compound & system & theory & remark & result \\
\hline
isolated neutral Nb–Ag atom pair & lowest-lying state found, measured from the free-atom dissociation limit & scalar-relativistic ωB97M-V & not checked against measurements & pair potential V(r) at r = 2.2 Å -0.150 eV; pair potential V(r) at r = 2.4 Å -1.106 eV \\
crystalline Si$_3$Ge (P-4m2) with 3.8×10²⁰ cm⁻³ of Sb impurities at 3.12% Ge-site occupancy & ordered alloy, neutral dopants in a periodic supercell, undoped r2SCAN lattice parameters, without SOC & r²SCAN & the same calculation in HSE06 missed its lab check; the sampled k-points may miss some valleys & height of the Fermi level above the valence band top 0.814 eV; electron effective mass from the plasma frequency 0.429 mₑ; unscreened Drude plasma energy 1.10 eV \\
gas-phase dissociative ionization e⁻ + SiF4(NMe3) → SiF3(NMe3) + F⁺ + 2 e⁻ & - & B2GP-PLYP-D3(BJ)//ωB97X-D3(BJ) & not checked against measurements & 0 K thermochemical limit for the reaction 24.10 eV \\
the reaction CH2OH* → CH2* + OH* on Si/Ti-terminated Ti5Si3(0001) & - & harmonic transition-state theory on r2SCAN+rVV10//rev-vdW-DF2 & the same calculation in rev-vdW-DF2 missed its lab check on barriers; run without spin, with rev-vdW-DF2's change with spin added; the program warned about an electronic state & log10 of the rate constant of the forward reaction in s⁻¹ at 200 °C 11.8; log10 of the rate constant of the forward reaction in s⁻¹ at 300 °C 12.0; log10 of the rate constant of the forward reaction in s⁻¹ at 400 °C 12.2; 300 °C reverse rate constant per site at unit coverages, log10(k/s⁻¹) -8.7 \\